Simulation summary

[LDA (VWN)] Mg3 S1 Se2 (Immm, No. 71): calculated E_g^dir = 1.836 eV
[HISS] Hf1 Ir1 Rh1 Sn1 (F4̄3m, No. 216): min. optical phonon freq. at Γ (imag. as negative) = 28.92 cm^-1
[r2SCAN] Al1 B8 Cd3 (P6/mmm, No. 191): near-Fermi-level density of states (DOS, window half-width ≈ 0.4 eV) = 0.193 states/eV per atom
[r2SCAN] Ga2 Mg1 S1 Se1 Te2 (P1, No. 1) (remark: doubtful): electron effective mass m* = 0.24 m₀
[PBEsol] Al2 C2 Sr1 (P3̄m1, No. 164), (0001) plane strained biaxially by +1.6%: cell volume per atom = 14.3 Å³/atom
[PBEsol] MgSc2Al (Fm-3m): stiffness matrix element C44 = 78.27 GPa, Poisson's ratio (Hill) = 0.232, longitudinal sound speed in the polycrystalline material = 6.628 km/s, speed of sound (shear waves, polycrystal) = 3.915 km/s, Debye temperature from elastic constants = 473.9 K
[r²SCAN+D3(BJ)] Al2 In4 Mg1 Sr4 Zn1 (P1, No. 1): near-Fermi-level density of states (DOS, window half-width ≈ 0.4 eV) = 0.369 states/eV per atom, mixing enthalpy with respect to Cm Sr₂MgAlIn₂ and Cm Sr₂ZnAlIn₂ = 3.367 meV/atom
[optB88-vdW] Ag1 Li2 S4 Sb1 (I4̄2m, No. 121): electron effective mass m* = 0.28 m₀
[PBEsol] AlGaSe5 (I-4): electron effective mass m* = 0.21 m₀
[r2SCAN] SrN3F (P21/m) (remark: without LO-TO splitting): highest-frequency Γ mode without LO–TO splitting = 2183 cm^-1
[BEEF-vdW] Ba1 Pt3 (R3̄m, No. 166), ε_[112̄0] = -3%, uniaxial: cell volume per atom = 24.9 Å³/atom
[PBEsol] Al1 Ga6 O12 Sc1 (R3̄, No. 148): electron effective mass m* = 0.27 m₀
[PBEsol] Cu1 La2 Zn1 (Pmm2, No. 25) (remark: without LO-TO splitting): highest-frequency Γ mode without LO–TO splitting = 160 cm^-1
[rev-vdW-DF2] Al1 Ta2 W1 (Fm3̄m, No. 225): formation enthalpy = 0.00 eV atom⁻¹
[r2SCAN] ZrNbN2 (P4/mmm), +1.12% shear strain between [110] and [001]: mean distance to the closest neighbouring atom = 2.248 Å, shortest bond length from N to its first coordination sphere = 2.248 Å, maximum first-shell N–neighbour separation r_max = 2.252 Å
[HSE06] Ag1 Al1 Te2 (P4̄m2, No. 115) (remark: without LO-TO splitting): highest-frequency Γ mode without LO–TO splitting = 347 cm^-1
[HLE16] H6 Hf1 K2 (P6̄2m, No. 189): average ε_∞ = 3.352, long-wavelength refractive index n_∞ averaged over polarisation directions = 1.831, birefringence (n_e − n_o) = 0.246
[PBEsol] MoRu5Al4 (P4/mmm): near-Fermi-level density of states (DOS, window half-width ≈ 0.2 eV) = 0.742 states/eV per atom, G_VRH = 111.7 GPa, VRH-averaged elastic modulus E = 288.9 GPa, stiffness matrix element C11 = 337.9 GPa, stiffness matrix element C12 = 163.0 GPa, stiffness matrix element C13 = 186.8 GPa
[LDA] Li1 O4 Rb1 W1 (I4̄, No. 82), ε_[001] = -3.6%, uniaxial: cell volume per atom = 16.7 Å³/atom
[PBEsol] Cl2 O2 Sr2 Zn1 (C2/m, No. 12) (remark: without LO-TO splitting): highest-frequency Γ mode without LO–TO splitting = 711 cm^-1
[HSE06] Al5 As3 In1 P3 (P3m1, No. 156): calculated VBM–CBM gap = 1.29 eV
[PET-OMat-S (machine-learned potential)] Al1 As1 S1 Zn1 (R3m, No. 160): min. optical phonon freq. at Γ (imag. as negative) = 69.43 cm^-1
[r²SCAN+SOC] Cu1 Ir1 Sr1 Zn1 (R3m, No. 160), ε_[11̄00] = -0.5%, uniaxial: near-Fermi-level density of states (DOS, window half-width ≈ 0.2 eV) = 0.422 states/eV per atom, average v_F = 4.756 10⁵ m/s, elastic strain energy = 0.240 meV/atom, stress along the uniaxial loading direction (positive for tension) = -0.700 GPa
[r2SCAN] C5 Mo2 Si3 (R3m, No. 160), ε_[0001] = -1.5%, uniaxial: min. optical phonon freq. at Γ (imag. as negative) = 78.35 cm^-1
[PBEsol] Cd1 O6 Se1 Zr1 (P312, No. 149) (remark: doubtful): hole conductivity effective mass (directional harmonic mean) = 2.903 m₀
[PBEsol] Cl2 Li1 (P1̄, No. 2): static k value = 10.2
[r2SCAN] Al5 Si1 (Cmmm, No. 65): calculated density = 2.905 g/cm^3, mean distance to the closest neighbouring atom = 2.765 Å, lattice parameter a = 4.051 Å, lattice parameter b = 11.93 Å, cell length c = 3.855 Å, average of the 12 shortest interatomic distances from the Si site = 2.798 Å
[PBEsol] Cd1 Cu2 S2 Se2 Si1 (Fmm2, No. 42): cell volume per atom = 20.2 Å³/atom
[rMS-RPBEl] Ru1 Ti3 (Pm3̄n, No. 223): near-Fermi-level density of states (DOS, window half-width ≈ 0.2 eV) = 1.414 states/eV per atom
[LDA] Fe1 Pd1 Pt2 (P4/mmm, No. 123), ε_[110] = -1.5%, uniaxial (remark: doubtful): average v_F = 2.570 10⁵ m/s, spin polarisation in the vicinity of the Fermi level = -49.15 %
[vdW-DF-C09] Cu1 Li1 Sb2 Sr2 (P6̄m2, No. 187) (remark: doubtful: it includes the strain energy of another functional's geometry): formation enthalpy = -0.85 eV atom⁻¹
[HSE06] Ge1 Zr1 (Cmcm, No. 63), (001) plane strained biaxially by -3% (remark: without LO-TO splitting): highest-frequency Γ mode without LO–TO splitting = 272 cm^-1